Computed values

Ba₃SiO₅ in I4/mcm was studied in DD-r2SCANH with spin-orbit coupling, where its energy by which the lowest direct gap exceeds the band gap with the DD-r2SCANH functional equals 0.03 eV.

Within r2SCAN+rVV10, Sr3SbAs in Pnma is found to have a ρ_calc of 4.08 g/cc, an energy relative to competing phases of 20 meV per atom and an E_coh per atom of 3.62 eV/atom.

Gd2Hf2O7 in Fd-3m (ion: Cu, by: interstitial, directions: 1) was studied in r2SCAN (on a learned potential's structures, which DFT didn't relax again where its forces were small, with any size correction from that potential's own relaxations) (remark: here with no correction for the supercell's size), where its lowest energy barrier for long-range migration of interstitial Cu equals 1.40 eV.

Within r²SCAN, the (311̄) facet of Mn₃Ga₄ in C2/m is found to have a surface energy per unit area of 1.12 J m⁻².